First-principles data

crystal & space group & case & functional & remark & result \\
\hline
CaSc$_{2}$O$_{4}$ (calcium scandium oxide) & #62 & (302) slab & r²SCAN & - & surface energy 1.41 J/m2 \\
Sr2V5O9 & P4/mmm & - & r²SCAN & - & bulk elastic modulus 190 GPa \\
CaCrSi$_{2}$O$_{6}$ & #15 & - & derived from the RPA on the spins' coupling (on r²SCAN+U's orbitals) & - & energy gain of the best antiparallel spin arrangement over parallel alignment in the random phase approximation 21 meV per magnetic atom \\
LiFeRh$_{4}$Ga$_{6}$ & #12 & double counting: fixed, bands: pbesol, kelvin: 600 & PBEsol+DMFT at 600 K with a fixed double counting & - & smaller of the magnetic-ion shares of the valence and conduction band edge states in DMFT, taken as 0 when no gap exists or a wide band sets it 0.00 % \\
rhombohedral FeF3 & R-3c & (10-14) surface & r²SCAN+U & - & surface energy 0.82 J/m2 \\
Fe2CuGe & P4/mmm & - & r²SCAN & - & energy relative to the most stable decomposition products 19 meV atom⁻¹; Fermi-level density of states 0.37 per eV per atom \\
TiMnSi & #189 & double counting: fixed, bands: r2scan, kelvin: 600 & r²SCAN+DMFT at 600 K with a fixed double counting & - & smaller of the magnetic-ion shares of the valence and conduction band edge states in DMFT, taken as 0 when no gap exists or a wide band sets it 0.00 % \\
LaCuAl$_{3}$ & #107 & pair: Al Cu & PET-MAD, in a cluster expansion on structures that the potential relaxed and DFT didn't & not scaled to DFT & ordering energy ΔE$_{ord}$ (CE of a machine-learned interatomic potential, with scaling to DFT) 69 meV atom⁻¹ \\